crystal & system & theory & result \\
\hline
tetragonal (P42/nmc) ZrO2 with Ga on 6.25% of the cation sites and compensating vacancies on 1.56% of the O sites & clamped to the polar phase's (111) plane at +1% biaxial strain, in its own lowest orientation, one quasi-random Zr30Ga2O63 cell & r²SCAN+rVV10 & unit-cell volume per cation site 33.77 Å3; average biaxial film stress σf (compressive negative) 2.6 GPa \\
wurtzite-type GaN with yttrium substituted on 8.33% of the cation sites & (0001) thin film under -3% biaxial strain, one quasirandom Ga44Y4N48 supercell & r²SCAN+rVV10 & unit-cell volume per cation site 22.61 Å3; unit-cell c/a ratio 1.696; ū (cell-averaged internal parameter) 0.3699; average biaxial film stress σf (compressive negative) -12.6 GPa \\
lutetium-doped HfO2 in the polar Pca2_1 phase, Lu on 6.25% of cation sites with compensating V_O on 1.56% of O sites & zero pressure, single Hf30Lu2O63 SQS realization, lowest switching path found with all atoms free to move independently, 32 f.u. & r²SCAN+rVV10 & transition-state volume per cation 33.11 Å3; calculated energy band gap (at the transition state) 3.82 eV \\
ZrO2 in the antipolar Pbca structure with a cation-site Si doping level of 6.25% & epitaxial constraint: polar phase (001), biaxial strain +1%, orientation of lowest energy for this phase, 1 SQS, Zr30Si2O64 & r²SCAN+rVV10 & unit-cell volume per cation site 33.89 Å3; average biaxial film stress σf (compressive negative) 5.0 GPa \\
wurtzite-type ZnO with magnesium substituted on 33.3% of the cation sites & -2% biaxially strained (0001) film, disorder represented by a single Zn32Mg16O48 SQS, concerted polarization flip through the flat-layered hexagonal structure & r²SCAN+rVV10 & transition-state volume per cation 21.79 Å3; axial ratio c/a of the saddle-point configuration 1.574; calculated energy band gap (at the transition state) 2.14 eV \\
tetragonal (P42/nmc) ZrO2 co-doped with 6.25 at.% In and 6.25 at.% Ta (cation basis) & stress-free, Zr28In2Ta2O64 SQS supercell, one configuration & r²SCAN+rVV10 & unit-cell volume per cation site 33.68 Å3 \\
Y:ZrO2 in the antipolar Pbca phase, 12.5 cation% Y, with compensating V_O on 3.12% of O sites & stress-free, Zr28Y4O62 SQS supercell, one configuration & r²SCAN+rVV10 & unit-cell volume per cation site 34.46 Å3 \\
polar orthorhombic Hf0.5Zr0.5O2 (space group 29) with a cation-site Ce fraction of 3.12% & zero pressure, single Zr16Hf15CeO64 SQS realization, uniform (no nucleation or domain walls) switching through the tetragonal phase & r²SCAN+rVV10 & transition-state volume per cation 33.79 Å3; calculated energy band gap (at the transition state) 2.67 eV \\
polar orthorhombic ZrO2 (space group 29) with a cation-site Sn fraction of 25% & stress-free, Zr24Sn8O64 SQS supercell, one configuration & r²SCAN+rVV10 & unit-cell volume per cation site 34.26 Å3; average polar anion displacement relative to the fluorite structure 0.217 angstrom \\
tetragonal (P42/nmc) ZrO2 with Mg on 3.12% of the cation sites and compensating vacancies on 1.56% of the O sites & clamped to the polar phase's (111) plane at -2% biaxial strain, in its own lowest orientation, one quasi-random Zr31MgO63 cell & r²SCAN+rVV10 & unit-cell volume per cation site 33.28 Å3; average biaxial film stress σf (compressive negative) -2.5 GPa \\
Zn-Hf co-doped wurtzite AlN with 16.7% Zn and 16.7% Hf on the cation sites & (0001) thin film under -2% biaxial strain, one quasirandom Al32Zn8Hf8N48 supercell & r²SCAN+rVV10 & unit-cell volume per cation site 22.09 Å3; unit-cell c/a ratio 1.633; ū (cell-averaged internal parameter) 0.3787; average biaxial film stress σf (compressive negative) -7.5 GPa \\
Ga/Ta-codoped Hf0.5Zr0.5O2 in the antipolar Pbca phase, 6.25 cation% Ga and 6.25 cation% Ta & stress-free, Hf14Zr14Ga2Ta2O64 SQS supercell, one configuration & r²SCAN+rVV10 & unit-cell volume per cation site 32.79 Å3 \\